First-principles data

At the HSE06 on r²SCAN geometries level, an In atom (bonded to 4 O; 3.70 Å from the defect) at an O vacancy holding one H (charge +1; as H on metal; the missing O was bonded to 2 In and 1 Ga; nearest metals Ga at 1.9 Å, In at 2.1 Å, In at 2.7 Å, In at 3.5 Å and In at 3.6 Å) in a-InGaZnO₄ (remark: such values missed their lab check, which had only other elements; a learned potential made the glass) shows a ¹¹⁵In NMR quadrupolar coupling parameter C_Q of -150 MHz.